Computed values

Crystal	Symmetry	Case	Theory	Remark	Result
Pd5TlSe	P4/mmm	r2SCAN structure	LAK	-	(ρ₀λ)_a, constant mean free path 20.7 ×10⁻¹⁶ Ω m²; c-axis ρ₀λ figure of merit in the constant-mean-free-path approximation 21.5 ×10⁻¹⁶ Ω m²; ρ0λ from the directionally averaged conductivity in the constant-mean-free-path approximation 21.0 ×10⁻¹⁶ Ω m²
NiSi	Pnma, No. 62	V_Ni–S complex, sulfur with 4 Si and 1 Ni in its coordination shell	r²SCAN	-	energy quantum of the softest of the three localised sulfur vibrations with the host held fixed 27 meV; ħω_2 of S in the frozen host (ω1 ≤ ω2 ≤ ω3) 38 meV; highest S vibrational frequency ħω in the rigid-lattice approximation 42 meV
Sm-doped tetragonal (P42/nmc) ZrO2 with Sm on 18.8% of cation sites and compensating vacancies on 4.69% of O sites	-	zero pressure, one Zr26Sm6O61 SQS	r2SCAN+rVV10	not checked against measurements; the tetragonal cell is distorted, and is tetragonal only on average; the cell is held, and may deform if free; nearer to cubic than to tetragonal	ε∞ (mean) 4.92
gaseous BiCl2	-	name: bismuth dichloride	binary-encounter-Bethe (BEB) theory on Hartree-Fock orbitals with an ωB97M-V threshold	not checked against measurements	70 eV total electron ionisation (EI) cross-section 10.8 Å²; 100 eV total electron ionisation (EI) cross-section 10.1 Å²; 200 eV total electron ionisation (EI) cross-section 7.58 Å²; 500 eV total electron ionisation (EI) cross-section 4.24 Å²; 1000 eV total electron ionisation (EI) cross-section 2.52 Å²
B–O bond breaking by H2F3⁻(aq) in the B(OH)2-OSi(OH)3 cluster model of borosilicate glass	-	associative attack at 1 molar etchant, with 3 more water molecules included explicitly	ωB97M-V/SMD//B3LYP-D4	this method missed its lab check; in ωB97M-V/SMD it lies below a neighboring minimum, so is no barrier from that side	G_rel of the 2nd TS (H transfer, 25 °C, reference: reactants at infinite separation) 18.8 kJ mol⁻¹
AlMe2Cl adsorbed on hydroxylated α-Al2O3(0001), with 15.3 bridging OH per nm²	-	molecularly adsorbed at 0.73 per nm²	RPBE-D3//r2SCAN+rVV10	not checked against measurements	energy of adsorption from one-half of an isolated [(CH3)2AlCl]2 molecule -1.20 eV
InGaZnO4 in the amorphous state	-	In atom (neighbours O at 2.16, 2.17, 2.18, 2.19, 2.21 and 2.21 Å; nearest metal Ga at 2.96 Å; 3.85 Å from the defect) at interstitial H (charge 0; as H on metal; nearest metals Zn at 1.8 Å, Zn at 2.3 Å, In at 3.2 Å, Ga at 3.2 Å and In at 3.3 Å)	r²SCAN	a learned potential made the glass; the structure isn't a minimum in HSE06; this form is never the stable one in HSE06	s-orbital spin population in the atom's PAW sphere -0.001 electrons; p-projected spin density integrated over the atomic PAW sphere -0.001 electrons; local d spin magnetization in the PAW sphere 0.000 electrons
one Pb atom on defect-free freestanding single-layer 1T-HfS2	-	-	rev-vdW-DF2 on r2SCAN+rVV10 geometries	not checked against measurements; may not be converged; assumes that the spin changes freely	energy barrier for passing through the monolayer from the landing site 4.73 eV